Computed values

* ZrTiS4 (space group P21/m), (010) surface, 5.6 Å film: DFT-PBEsol (remark: doubtful: it includes the strain energy of another functional's geometry) surface energy γ 0.9 J/m^2
* zincblende Si₀.₅Ge₀.₅ (space group F4̄3m, cubic), (1 1 0) surface plane, hydrogen-terminated film, 7.9 Å thick: PW91 ionization potential (IP) 4.7 eV